First-principles data

Compound & Case & Theory & Remark & Infrared intensity (per cell, field normal to the surface) [km/mol] \\
\hline
α-cristobalite SiO$_{2}$(101) with a single-silanol density of 4.9 nm⁻² & band of the antisymmetric C-H stretch of CH3 bonded to N (the lower in wavenumber of 2 such; 5 modes per cell) at the reacting site after the step La-O-H* + Hf(NMe2)4 → La-O-Hf(NMe2)3* + HNMe2 (earlier: LaCp3 binds at O-H and loses Cp as CpH, then H2O replaces the grafted group's Cp with OH, releasing CpH (twice)), 1.6 nm² per periodic cell & r²SCAN+rVV10 & not checked against measurements; other bonds also changed, which the equation doesn't show; the product may have lower forms & 73 \\